First-principles data

r²SCAN predicts that hexagonal Mo₅W₃N₈ (#187) has an atomic volume of 10.1 Å³/atom.
PBEsol predicts that rhombohedral Al₂GaIn₄P₇ (#160) has a lattice parameter along the a axis of 4.028 Å, a c of 69.19 Å, a ρ of 4.098 g/cm3, a mean distance to the closest neighbouring atom of 2.424 Å, a shortest bond length from Al to its first coordination sphere of 2.355 Å and a first-shell Al bond distance (max.) of 2.429 Å.